First-principles data

| crystal | case | functional | remark | result |
|---|---|---|---|---|
| MoO2Cl2* on H-precovered Mo(321), 10.8 H nm⁻² | 1.11 nm² of surface per periodic cell | RPBE//rev-vdW-DF2 | the same calculation in rev-vdW-DF2 missed its lab check on clean surfaces; a pose with a barely broken bond is lower; an adsorbed state may be short-lived; it may split as it lands | adsorption energy (negative values indicate binding) -2.11 eV; E_ads − E_ads(clean surface), positive if weaker 2.04 eV |
| dicobalt hexacarbonyl tert-butylacetylene adsorbed on bare MgO(100) | adsorbed without dissociation, 0.71/nm² | r²SCAN+rVV10 | not checked against measurements | E_ads (negative for stable adsorption) -1.04 eV |
| atomic F adsorbed on hydroxylated monoclinic HfO2(-111), with 2.3 terminal OH and 2.3 bridging OH per nm² | at an adsorbate coverage of 0.76 per square nanometre | rev-vdW-DF2//r²SCAN+rVV10 | not checked against measurements | E_ads (negative for stable adsorption) -3.04 eV; adsorption energy per half F2 molecule consumed, free F2 as reference -1.86 eV |
| TiF4 adsorption complex on clean W(110) | adsorbed without dissociation, 0.88/nm² | rev-vdW-DF2 | the same calculation in r2SCAN+rVV10 missed its lab check | E_ads (negative for stable adsorption) -1.84 eV |
| Ti(NMe2)4 adsorbed on Si0.5Ge0.5(100)-(2×1), with one H on each dimer atom | adsorbed without dissociation, 0.82/nm² | ωB97M-V//r²SCAN+rVV10 | not checked against measurements; one random arrangement of the alloy | E_ads (negative for stable adsorption) -0.77 eV |
| HBr/γ-TiAl(110) (Al-terminated) | - | optB88-vdW//rev-vdW-DF2 | the same calculation in rev-vdW-DF2 missed its lab check | adsorption energy (negative values indicate binding) -0.32 eV |
| SiCl4 on the (111) face of fluorinated bixbyite In2O3 with 3.4 bridging F/nm² | adsorbed without dissociation, 0.56/nm² | RPBE-D3//r²SCAN+rVV10 | not checked against measurements; at best metastable, as a reacted form is lower in r2SCAN+rVV10; a bond of the surface opens | E_ads (negative for stable adsorption) -0.37 eV |
| N2O adsorbate on Co(0001) | - | optB88-vdW//rev-vdW-DF2 | the same calculation in rev-vdW-DF2 missed its lab check; some starts fell apart, so it may be short-lived | adsorption energy (negative values indicate binding) -0.82 eV; E_form (ref. NH3(g), H2O(g), H2(g)) 3.48 eV |
| single Cl atom on β-phase Si3N4(10-10) with surface densities of 4.5 nm⁻² NH2 and 4.5 nm⁻² NH | at an adsorbate coverage of 0.76 per square nanometre | HSE06-D3//r²SCAN+rVV10 | not checked against measurements | E_ads (negative for stable adsorption) -1.35 eV; adsorption energy per half Cl2 molecule consumed, free Cl2 as reference -0.04 eV |
| Rh(acac)3 adsorbed on Rh(111) precovered with 7.6 H per nm² | 1.57 nm² cell, acac: acetylacetonate | optB88-vdW//rev-vdW-DF2 | the same calculation in rev-vdW-DF2 missed its lab check on clean surfaces | adsorption energy (negative values indicate binding) -2.30 eV; E_ads − E_ads(clean surface), positive if weaker 0.22 eV |
| CO on an isolated monolayer of WSe2 | adsorbed without dissociation, 0.66/nm² | RPBE-D3//r²SCAN+rVV10 | not checked against measurements | E_ads (negative for stable adsorption) -0.14 eV |
| acetic acid adsorbed on Si(110), with one H on each top Si atom | adsorbed without dissociation, 0.80/nm² | RPBE-D3//r²SCAN+rVV10 | not checked against measurements; at best metastable, as a reacted form is lower in r2SCAN+rVV10 | E_ads (negative for stable adsorption) -0.22 eV |
| PF5-adsorbed hydroxylated α-Al2O3 (0001) surface, 15.3 bridging OH groups/nm² | adsorbed without dissociation, 0.73/nm² | HSE06-D3//r²SCAN+rVV10 | not checked against measurements; at best metastable, as a reacted form is lower in r2SCAN+rVV10; a bond of the surface opens | E_ads (negative for stable adsorption) -1.24 eV |
| atomic F adsorbed on α-cristobalite SiO2(101) with 2.4 OSiMe3 and 2.4 OH per nm² | at an adsorbate coverage of 0.61 per square nanometre | RPBE-D3//r²SCAN+rVV10 | not checked against measurements; distant slab atoms move, so it may depend on the cell's size; one of several forms of this termination; at best metastable, as a reacted form is lower in r2SCAN+rVV10 | E_ads (negative for stable adsorption) -1.28 eV; adsorption energy per half F2 molecule consumed, free F2 as reference -0.30 eV |
| SiMe4 adsorbed on a free monolayer of MoS2 | adsorbed without dissociation, 0.72/nm² | rev-vdW-DF2//r²SCAN+rVV10 | not checked against measurements | E_ads (negative for stable adsorption) -0.34 eV |
| ZnEt2 adsorbed on 4H-SiC(0001), with one OH on each top Si atom | adsorbed without dissociation, 0.56/nm² | rev-vdW-DF2//r²SCAN+rVV10 | not checked against measurements; an idealized termination | E_ads (negative for stable adsorption) -0.41 eV |